Relaxed structures from a DFT study of Ni on Ga's site at the As core of the Lomer edge dislocation in GaAs (F-43m)

They can include metastable forms and reference structures, such as a clean host or a free molecule. Learned potentials proposed many of the starting structures, and made any amorphous part.

The defect in the dipole's cell (As280Ga279Ni, charge +1, net moment 2 μB), relaxed in r2SCAN:
560
Lattice="19.9079 -20.1493 -2.0116 19.9108 20.1493 1.9971 0 0 16.0337" pbc="T T T"
Ga 19.946 -18.004 -0.007
As 22.042 -16.567 -0.009
As 18.071 -16.511 -0.008
Ga 20.444 -12.254 -0.009
Ga 24.436 -12.289 -0.01
Ga 16.547 -12.145 -0.008
Ga 12.618 -11.998 -0.018
As 26.514 -10.89 -0.009
As 18.533 -10.756 -0.008
As 22.457 -10.817 -0.009
As 10.615 -10.67 -0.008
As 14.628 -10.69 -0.013
Ga 8.619 -6.674 -0.003
Ga 12.601 -6.676 -0.009
Ga 16.509 -6.568 -0.008
Ga 20.384 -6.479 -0.008
Ga 24.392 -6.471 -0.009
Ga 28.475 -6.381 -0.007
Ga 32.578 -6.383 -0.008
As 10.615 -5.367 -0.004
As 6.714 -5.226 -0.002
As 14.512 -5.227 -0.006
As 18.367 -5.04 -0.008
As 22.331 -5.028 -0.009
As 26.366 -4.976 -0.009
As 34.688 -4.98 -0.008
As 30.528 -4.859 -0.008
Ga 9.391 -1.245 -0.004
Ga 11.825 -1.248 -0.001
Ga 5.543 -0.825 -0.002
Ga 15.682 -0.825 -0.006
Ga 1.534 -0.743 -0.001
Ga 19.71 -0.742 -0.009
Ga 23.768 -0.685 -0.017
Ga 37.325 -0.697 -0.014
Ga 27.892 -0.611 0.01
Ga 33.25 -0.629 -0.004
Ga 28.813 2.642 1.931
As 19.545 -19.403 1.997
Ga 18.291 -15.097 1.997
Ga 22.258 -15.145 1.996
As 20.328 -13.674 1.996
As 24.348 -13.743 1.995
As 16.476 -13.517 2
Ga 18.541 -9.364 1.996
Ga 22.465 -9.372 1.995
Ga 26.506 -9.399 1.996
Ga 10.614 -9.332 1.996
Ga 14.63 -9.342 1.992
As 8.605 -8.015 2.001
As 12.628 -8.017 1.996
As 16.582 -7.94 1.995
As 20.479 -7.902 1.996
As 24.471 -7.933 1.996
As 28.515 -7.882 1.997
Ga 10.604 -4.036 1.999
Ga 6.829 -3.865 2.003
Ga 14.389 -3.866 1.996
Ga 18.171 -3.629 1.996
Ga 22.151 -3.594 1.993
Ga 26.237 -3.525 1.999
Ga 34.824 -3.526 1.998
Ga 30.528 -3.37 2.001
As 8.782 -2.521 1.998
As 12.438 -2.522 2.006
As 5.107 -2.216 2.002
As 16.118 -2.217 2
As 20.06 -2.149 1.996
As 24.077 -2.113 1.989
As 36.984 -2.117 1.991
As 28.238 -2.038 2.008
As 32.829 -2.031 1.999
Ga 8.182 1.904 2.001
Ga 13.04 1.901 2.004
Ga 4.051 2.095 2.003
Ga 17.181 2.091 2
Ga 21.207 2.143 1.994
Ga 25.157 2.205 1.978
Ga 35.92 2.205 1.991
Ga 32.264 2.683 1.997
As 10.615 3.098 2.002
As 6.24 3.46 2.001
As 14.991 3.452 2.005
As 19.105 3.575 2.001
As 23.086 3.635 1.992
As 26.799 3.93 1.951
As 34.284 3.938 1.996
As 30.522 4.274 1.979
Ga 8.602 7.712 2.003
Ga 12.631 7.711 2.003
Ga 16.704 7.855 2.002
Ga 20.696 7.892 1.999
Ga 24.59 8.008 1.99
Ga 28.508 8.171 1.987
As 10.617 9.235 2.003
As 14.628 9.256 2.002
As 18.683 9.327 2.002
As 22.603 9.394 1.997
As 26.502 9.475 1.995
Ga 24.626 13.584 1.997
Ga 16.754 13.676 2.002
Ga 20.757 13.67 1.999
As 18.812 15.12 2
As 22.771 15.11 1.997
Ga 19.942 -18.005 4.002
As 22.039 -16.568 3.999
As 18.066 -16.511 4.001
Ga 20.445 -12.253 4.001
Ga 24.436 -12.289 4
Ga 16.549 -12.144 4.005
Ga 12.629 -11.985 4.003
As 26.514 -10.89 4
As 18.535 -10.755 4.002
As 22.458 -10.816 4
As 10.615 -10.672 4.001
As 14.636 -10.681 4.001
Ga 8.62 -6.673 4.004
Ga 12.603 -6.676 3.998
Ga 16.507 -6.572 4
Ga 20.384 -6.478 3.999
Ga 24.389 -6.473 4.002
Ga 28.475 -6.385 4.002
Ga 32.58 -6.387 4.002
As 10.616 -5.367 4.005
As 6.714 -5.226 4.006
As 14.513 -5.227 4.003
As 18.365 -5.042 4.001
As 22.33 -5.027 3.998
As 26.364 -4.98 4.004
As 34.689 -4.982 4.002
As 30.529 -4.864 4.004
Ga 9.39 -1.245 4.004
Ga 11.825 -1.248 4.008
Ga 5.541 -0.826 4.007
Ga 15.68 -0.826 4.003
Ga 1.528 -0.744 4.008
Ga 19.705 -0.744 4
Ga 23.75 -0.698 3.996
Ga 37.312 -0.699 3.996
Ga 27.843 -0.624 4.003
Ga 33.222 -0.621 3.999
As 7.741 0.52 4.004
As 13.483 0.515 4.01
As 3.668 0.692 4.007
As 17.562 0.688 4.005
As 21.6 0.743 4
As 25.64 0.821 3.993
As 35.422 0.82 3.996
As 31.766 1.348 4.005
As 29.281 1.354 3.992
Ga 10.616 4.628 4.007
Ga 6.404 4.904 4.006
Ga 14.825 4.899 4.008
Ga 18.883 4.999 4.004
Ga 22.856 5.046 3.996
Ga 26.69 5.291 3.964
Ga 34.373 5.305 3.999
Ga 30.523 5.561 3.988
As 8.582 6.206 4.007
As 12.65 6.204 4.007
As 16.793 6.398 4.007
As 20.816 6.468 4.003
As 24.675 6.626 3.989
As 28.52 6.837 3.991
As 32.529 6.833 3.994
Ga 10.618 10.741 4.008
Ga 14.637 10.748 4.007
Ga 18.677 10.774 4.005
Ga 22.597 10.785 4
Ga 26.503 10.819 3.998
As 16.671 12.214 4.006
As 20.659 12.246 4.003
As 24.552 12.216 4.001
As 12.629 12.267 4.007
Ga 22.966 16.522 4.001
Ga 18.999 16.553 4.003
As 21.082 18.002 4
As 19.543 -19.404 6.006
Ga 18.287 -15.098 6.007
Ga 22.256 -15.145 6.004
As 20.326 -13.675 6.004
As 24.346 -13.744 6.003
As 16.47 -13.521 6.009
Ga 18.541 -9.363 6.006
Ga 22.464 -9.371 6.005
Ga 26.506 -9.399 6.005
Ga 10.615 -9.329 6.003
Ga 14.628 -9.343 6.01
As 8.605 -8.014 6.008
As 12.629 -8.015 6.004
As 16.581 -7.94 6.008
As 20.479 -7.901 6.004
As 24.471 -7.932 6.007
As 28.514 -7.882 6.007
Ga 10.604 -4.036 6.008
Ga 6.828 -3.866 6.012
Ga 14.388 -3.866 6.005
Ga 18.17 -3.629 6.004
Ga 22.147 -3.597 6.003
Ga 26.236 -3.522 6.007
Ga 34.82 -3.522 6.005
Ga 30.528 -3.367 6.007
As 8.781 -2.521 6.007
As 12.437 -2.523 6.015
As 5.106 -2.217 6.01
As 16.117 -2.217 6.008
As 20.058 -2.15 6.005
As 24.072 -2.116 6.003
As 36.981 -2.117 6.001
As 28.234 -2.024 6.01
As 32.822 -2.023 6.006
Ga 8.18 1.903 6.009
Ga 13.038 1.901 6.012
Ga 4.048 2.095 6.011
Ga 17.178 2.091 6.009
Ga 21.2 2.142 6.005
Ga 25.142 2.201 6
Ga 35.914 2.205 6.002
Ga 28.792 2.677 6.011
Ga 32.252 2.678 6.014
As 10.614 3.097 6.011
As 6.238 3.46 6.009
As 14.989 3.452 6.013
As 19.101 3.575 6.01
As 23.077 3.636 6.005
As 26.774 3.939 5.986
As 34.275 3.934 6.005
As 30.521 4.28 6.006
Ga 8.602 7.712 6.011
Ga 12.631 7.711 6.011
Ga 16.703 7.855 6.011
Ga 20.696 7.891 6.007
Ga 24.593 8.001 5.994
Ga 28.508 8.166 5.997
As 10.617 9.235 6.012
As 14.627 9.256 6.011
As 18.683 9.327 6.009
As 22.606 9.39 6.001
As 26.504 9.473 6.001
Ga 24.626 13.585 6.004
Ga 16.756 13.674 6.011
Ga 20.757 13.672 6.005
As 18.811 15.121 6.007
As 22.771 15.111 6.005
Ga 19.939 -18.004 8.01
As 22.037 -16.568 8.008
As 18.062 -16.512 8.01
Ga 20.442 -12.254 8.009
Ga 24.434 -12.29 8.008
Ga 16.545 -12.145 8.013
Ga 12.614 -12.001 8.028
As 26.513 -10.891 8.009
As 18.532 -10.756 8.01
As 22.455 -10.818 8.008
As 10.616 -10.666 8.009
As 14.625 -10.692 8.017
Ga 8.619 -6.674 8.013
Ga 12.601 -6.676 8.008
Ga 16.509 -6.567 8.009
Ga 20.383 -6.479 8.009
Ga 24.392 -6.469 8.011
Ga 28.475 -6.382 8.01
Ga 32.578 -6.384 8.009
As 10.614 -5.367 8.013
As 6.713 -5.226 8.014
As 14.512 -5.227 8.011
As 18.366 -5.04 8.01
As 22.33 -5.027 8.009
As 26.367 -4.973 8.015
As 34.687 -4.979 8.009
As 30.527 -4.859 8.012
Ga 9.389 -1.245 8.013
Ga 11.824 -1.248 8.016
Ga 5.54 -0.826 8.015
Ga 15.679 -0.826 8.012
Ga 1.527 -0.744 8.017
Ga 19.703 -0.745 8.01
Ga 23.747 -0.697 8.009
Ga 37.309 -0.698 8.006
Ga 27.84 -0.619 8.015
Ga 33.215 -0.619 8.013
As 7.74 0.52 8.012
As 13.482 0.516 8.018
As 3.666 0.692 8.015
As 17.561 0.688 8.014
As 21.597 0.744 8.01
As 25.636 0.823 8.01
As 35.418 0.819 8.007
As 29.276 1.36 8.037
As 31.761 1.351 8.025
Ga 10.614 4.627 8.015
Ga 6.403 4.904 8.014
Ga 14.824 4.899 8.016
Ga 18.88 4.999 8.014
Ga 22.851 5.05 8.01
Ga 26.68 5.302 7.996
Ga 34.365 5.3 8.014
Ga 30.52 5.567 8.019
As 8.581 6.205 8.015
As 12.649 6.204 8.016
As 16.79 6.399 8.016
As 20.812 6.47 8.012
As 24.666 6.634 8.001
As 28.516 6.841 8.004
As 32.528 6.835 8.008
Ga 10.617 10.74 8.017
Ga 14.637 10.747 8.016
Ga 18.676 10.774 8.013
Ga 22.593 10.791 8.001
Ga 26.503 10.82 8.004
As 16.671 12.213 8.015
As 20.656 12.249 8.007
As 24.552 12.217 8.007
As 12.629 12.265 8.017
Ga 22.965 16.522 8.01
Ga 18.997 16.552 8.012
As 21.081 18.001 8.009
As 19.544 -19.404 10.014
Ga 18.282 -15.098 10.015
Ga 22.254 -15.145 10.012
As 20.323 -13.676 10.013
As 24.345 -13.744 10.011
As 16.465 -13.52 10.016
Ga 18.541 -9.363 10.013
Ga 22.464 -9.371 10.012
Ga 26.506 -9.399 10.013
Ga 10.612 -9.33 10.015
Ga 14.631 -9.337 10.013
As 8.602 -8.014 10.018
As 12.627 -8.016 10.014
As 16.583 -7.937 10.014
As 20.479 -7.902 10.013
As 24.471 -7.932 10.013
As 28.515 -7.881 10.014
Ga 10.603 -4.036 10.016
Ga 6.828 -3.866 10.02
Ga 14.387 -3.866 10.014
Ga 18.17 -3.628 10.014
Ga 22.148 -3.596 10.013
Ga 26.242 -3.511 10.02
Ga 34.819 -3.521 10.013
Ga 30.526 -3.36 10.015
As 8.78 -2.521 10.015
As 12.437 -2.522 10.023
As 5.105 -2.217 10.019
As 16.117 -2.216 10.017
As 20.059 -2.148 10.015
As 24.072 -2.114 10.015
As 36.981 -2.117 10.011
As 28.241 -2.01 10.026
As 32.822 -2.023 10.017
Ga 8.179 1.903 10.018
Ga 13.037 1.901 10.021
Ga 4.047 2.095 10.02
Ga 17.177 2.091 10.017
Ga 21.199 2.144 10.014
Ga 25.143 2.21 10.018
Ga 35.909 2.205 10.013
Ga 32.237 2.675 10.048
As 10.613 3.097 10.02
As 6.237 3.459 10.018
As 14.988 3.452 10.022
As 19.099 3.576 10.019
As 23.075 3.639 10.016
As 26.775 3.946 10.005
As 34.265 3.929 10.018
As 30.512 4.283 10.031
Ga 8.601 7.712 10.02
Ga 12.63 7.711 10.02
Ga 16.702 7.855 10.02
Ga 20.692 7.893 10.016
Ga 24.576 8.025 9.994
Ga 28.509 8.177 10.006
As 10.616 9.234 10.021
As 14.626 9.256 10.02
As 18.68 9.327 10.018
As 22.592 9.406 10.005
As 26.5 9.478 10.008
Ga 24.625 13.583 10.012
Ga 16.754 13.676 10.018
Ga 20.757 13.67 10.014
As 18.811 15.12 10.015
As 22.771 15.11 10.013
Ga 28.79 2.668 10.083
Ga 19.932 -18.002 12.017
As 22.033 -16.568 12.016
As 18.051 -16.512 12.018
Ga 20.443 -12.253 12.016
Ga 24.435 -12.289 12.016
Ga 16.547 -12.144 12.019
Ga 12.625 -11.986 12.019
As 26.513 -10.89 12.017
As 18.534 -10.755 12.017
As 22.457 -10.817 12.016
As 10.612 -10.671 12.018
As 14.634 -10.682 12.017
Ga 8.618 -6.674 12.022
Ga 12.601 -6.675 12.016
Ga 16.509 -6.568 12.017
Ga 20.384 -6.479 12.017
Ga 24.392 -6.47 12.017
Ga 28.476 -6.38 12.018
Ga 32.577 -6.382 12.017
As 10.614 -5.367 12.021
As 6.713 -5.226 12.023
As 14.512 -5.227 12.019
As 18.366 -5.04 12.018
As 22.33 -5.028 12.017
As 26.367 -4.976 12.019
As 34.688 -4.98 12.016
As 30.528 -4.856 12.02
Ga 9.389 -1.245 12.021
Ga 11.823 -1.248 12.025
Ga 5.54 -0.826 12.024
Ga 15.679 -0.826 12.021
Ga 1.528 -0.743 12.026
Ga 19.703 -0.742 12.019
Ga 23.748 -0.69 12.019
Ga 37.31 -0.697 12.016
Ga 27.875 -0.569 12.023
Ga 33.212 -0.611 12.022
As 7.74 0.52 12.021
As 13.482 0.515 12.027
As 3.667 0.692 12.024
As 17.561 0.688 12.022
As 21.598 0.744 12.018
As 25.636 0.82 12.015
As 35.418 0.816 12.015
As 31.728 1.327 12.035
Ga 10.614 4.627 12.024
Ga 6.402 4.904 12.023
Ga 14.823 4.899 12.025
Ga 18.878 4.999 12.024
Ga 22.849 5.053 12.022
Ga 26.642 5.348 11.988
Ga 34.359 5.302 12.022
As 8.58 6.205 12.024
As 12.648 6.204 12.024
As 16.789 6.399 12.025
As 20.808 6.471 12.022
As 24.636 6.666 11.997
As 28.512 6.849 12.005
As 32.498 6.809 12.031
Ga 10.617 10.741 12.025
Ga 14.636 10.749 12.024
Ga 18.675 10.775 12.022
Ga 22.594 10.788 12.016
Ga 26.5 10.818 12.015
As 16.67 12.214 12.022
As 20.656 12.248 12.019
As 24.551 12.217 12.016
As 12.628 12.267 12.025
Ga 22.965 16.521 12.018
Ga 18.997 16.552 12.02
As 21.08 18.001 12.018
Ga 30.486 5.524 12.079
As 29.239 1.443 12.161
As 26.869 3.984 13.945
As 19.553 -19.403 14.023
Ga 18.286 -15.097 14.02
Ga 22.256 -15.145 14.02
As 20.325 -13.675 14.02
As 24.346 -13.744 14.019
As 16.469 -13.519 14.022
Ga 18.541 -9.363 14.021
Ga 22.465 -9.371 14.02
Ga 26.507 -9.398 14.021
Ga 10.612 -9.331 14.021
Ga 14.631 -9.338 14.021
As 8.603 -8.014 14.027
As 12.627 -8.017 14.021
As 16.584 -7.937 14.022
As 20.48 -7.902 14.021
As 24.471 -7.932 14.021
As 28.515 -7.88 14.022
Ga 10.603 -4.036 14.024
Ga 6.828 -3.866 14.028
Ga 14.388 -3.866 14.022
Ga 18.171 -3.628 14.022
Ga 22.151 -3.595 14.021
Ga 26.246 -3.514 14.021
Ga 34.819 -3.522 14.02
Ga 30.515 -3.356 14.024
As 8.781 -2.521 14.024
As 12.438 -2.523 14.031
As 5.106 -2.217 14.028
As 16.117 -2.217 14.025
As 20.06 -2.15 14.022
As 24.076 -2.116 14.019
As 36.984 -2.119 14.018
As 28.236 -2.015 14.021
As 32.826 -2.026 14.024
Ga 8.179 1.903 14.026
Ga 13.041 1.9 14.029
Ga 4.045 2.096 14.028
Ga 17.187 2.091 14.026
Ga 21.226 2.148 14.022
Ga 25.229 2.243 14.008
Ga 35.889 2.212 14.017
Ga 32.197 2.677 14.032
As 10.614 3.097 14.028
As 6.236 3.46 14.026
As 14.995 3.452 14.031
As 19.115 3.575 14.027
As 23.112 3.64 14.022
As 34.233 3.931 14.019
As 30.35 4.157 14.033
Ga 8.601 7.712 14.028
Ga 12.63 7.712 14.028
Ga 16.702 7.856 14.028
Ga 20.692 7.894 14.025
Ga 24.582 8.014 14.018
Ga 28.503 8.169 14.016
As 10.616 9.235 14.029
As 14.626 9.257 14.028
As 18.68 9.329 14.027
As 22.597 9.4 14.022
As 26.499 9.477 14.02
Ga 24.625 13.583 14.022
Ga 16.754 13.675 14.026
Ga 20.757 13.67 14.023
As 18.812 15.12 14.024
As 22.771 15.109 14.022
Ni 28.666 2.597 14.124
As 29.346 1.337 15.948
As 7.742 0.521 16.03
As 13.485 0.515 16.035
As 3.671 0.693 16.032
As 17.565 0.688 16.031
As 21.608 0.744 16.025
As 25.665 0.823 16.011
As 35.438 0.815 16.022
As 31.806 1.323 16.047
Ga 10.615 4.628 16.032
Ga 6.403 4.904 16.031
Ga 14.825 4.899 16.033
Ga 18.883 4.999 16.029
Ga 22.856 5.051 16.02
Ga 26.678 5.3 15.967
Ga 34.365 5.301 16.017
Ga 30.502 5.534 15.976
As 8.582 6.205 16.032
As 12.65 6.204 16.032
As 16.793 6.398 16.033
As 20.814 6.47 16.029
As 24.666 6.638 16.02
As 28.515 6.841 16.022
As 32.511 6.816 16.008
Ga 10.617 10.742 16.033
Ga 14.636 10.749 16.032
Ga 18.676 10.775 16.031
Ga 22.594 10.788 16.027
Ga 26.501 10.819 16.024
As 16.67 12.214 16.031
As 20.657 12.248 16.029
As 24.551 12.217 16.026
As 12.628 12.268 16.033
Ga 22.966 16.521 16.026
Ga 18.999 16.551 16.028
As 21.082 18.001 16.026
